First-principles data

* methylated a-SiO2 slab modeling SiOCH, bearing 2.8 Si-CH3 groups and 1.4 OH groups per nm², reaction O-H* + HfCpCl3 → O-HfCl3* + CpH (HfCpCl3 = trichloro(cyclopentadienyl)hafnium), 1.45 nm² cell: ωB97M-V//r2SCAN+rVV10 (remark: r2SCAN+rVV10 missed its lab check on barriers; one patch of a glass that a learned potential made; the slab may have a lower form) activation barrier relative to the adsorbed state 1.44 eV, ΔETS (vs. separated reactants) 0.56 eV
* chlorine substituting for oxygen in amorphous InGaZnO4 generated with a cooling rate of 3 K/ps: DD-PBE0 (remark: a learned potential made the glass; not checked against measurements) width (standard deviation) of the distribution over sites of V_O filling energies (from half a molecule of Cl2, charge going from 0 to +1, EF = E_CBM) 0.58 eV, width (standard deviation) of the distribution over sites of V_O filling energies (from half a molecule of Cl2, charge going from +2 to +1, EF = E_CBM) 0.72 eV